First-principles data

monoclinic TiNb₃N₆ (P2₁/m, No. 11) / r2SCAN / E_form: -1.1 eV atom⁻¹
monoclinic CaBiO₂Cl (P2₁/m, No. 11), gap: G0W0, wavelength: 589, thickness: 500 / r2SCAN with spin-orbit coupling, by independent particles and with the shift to G0W0's gap, at 589 nm / index of refraction at λ = 589 nm with spin–orbit interaction (if hν is below the direct bandgap): 1.96 / birefringence Δn at 589 nm for a photon energy below the direct gap with spin-orbit coupling included: 0.119
triclinic FeB₂O₄ (P1̄, No. 2) / r2SCAN+U / max. atomic moment: 3.48 Bohr magnetons / μ0M: 0.00 T / min(E_non-FM) − EFM: -14 meV per magnetic atom
rhombohedral ordered Ga₀.₅Al₀.₅As₀.₅P₀.₅ (R3m, No. 160) / DD-RSH-CAM with spin-orbit coupling / calculated E_gap: 2.1 eV
monoclinic LiLaO₂ (P2₁/c, No. 14) / r2SCAN / mass per unit volume: 5.64 g/cm^3 / decomposition energy ΔEd (compound minus competing phases): 10 meV/atom / E_coh: 5.83 eV atom⁻¹
NaAg2CuTe2 (R3m) / r2SCAN / G: 14 GPa / Young's modulus: 36 GPa
hexagonal Pd₇B₃ (P6₃mc, No. 186), (213̄0)-oriented surface / r2SCAN / surface energy: 1.6 J/m2
CdTe / G0W0 from r2SCAN (with r2SCAN's spin-orbit coupling added) / calculated direct QP gap minus fundamental QP gap (G_0W_0, SOC included): 0.00 eV
hexagonal BaCu₂Zn₃ (P6/mmm, No. 191), (202̄1)-oriented surface / r2SCAN+rVV10 / surface energy: 0.9 J/m2
BiTa7O19 (P-6c2) / HSE06 / calculated min. direct gap: 4.52 eV
monoclinic HgPdP₂O₇ (C2/c, No. 15), (100)-oriented surface / r2SCAN / IP: 5.8 eV
rhombohedral Mg₂ScTaO₆ (R3, No. 146), (112̄0)-oriented surface, on: anion / r2SCAN / ΔE_H* (anion site): 0.37 eV
rhombohedral PbGeO₃ (R3̄, No. 148) / DD-RSH-CAM with spin-orbit coupling / calculated E_gap: 4.9 eV; vs measured: PbGeO3 (phase not stated): optical gap = 3.94 eV (powder, nanostructure, flower-like microstructures of nanorods 100-300 nm wide, optical absorption edge)
orthorhombic K₂MnSe₂ (Ibam, No. 72), (010)-oriented surface / r2SCAN / IP: 3.6 eV
La24BiTi7O48 (Cm) / HSE06 (remark: the magnetic order is undecided) / net spin moment: 0.0 Bohr magnetons per atom
3R-Ta2CS2 (R-3m) / r2SCAN+D4 / mass per unit volume: 9.02 g/cm^3 / decomposition energy ΔEd (compound minus competing phases): 14 meV/atom / Fermi-level density of states: 0.27 per eV per atom
WGa15Si8Te8 (C2) / r2SCAN+rVV10 / G: 32 GPa / Young's modulus: 81 GPa
orthorhombic ZrPdAl (Amm2, No. 38), neutral Al-site vacancy / PBEsol / total magnetic moment change ΔM upon vacancy formation: 0.31 Bohr magnetons
melilite-type Eu₂MnSi₂O₇, (101)-oriented surface / r2SCAN / r2SCAN molecular adsorption energy of CH₄: -0.22 eV
Ca2LaTaO6 (P21) / r2SCAN / net spin moment: 0.0 Bohr magnetons per atom
triclinic Sr₇W₁₆SbO₄₈ (P1, No. 1) / HSE06 (remark: the magnetic order is undecided) / net spin moment: 0.0 Bohr magnetons per atom
trigonal DyFe₂Al (P3̄m1, No. 164), (101̄0)-oriented surface / r2SCAN (remark: on (10−10), next to Dy and Fe) / Ea(N₂* dissociation, r2SCAN): 0.81 eV / dissociative chemisorption energy of N₂ with fragments on neighbouring sites at the r²SCAN level: -3.18 eV / DFT-r2SCAN transition-state energy for bond cleavage in N₂: -0.835 eV
Na2U2O7 (C2/m) / HSE06 / calculated min. direct gap: 3.70 eV
orthorhombic ordered Zr₀.₅Ti₀.₅Si (Pmn2₁, No. 31) / r2SCAN / mass per unit volume: 5.00 g/cm^3 / decomposition energy ΔEd (compound minus competing phases): 20 meV/atom / E_coh: 5.79 eV atom⁻¹ / Fermi-level density of states: 0.24 per eV per atom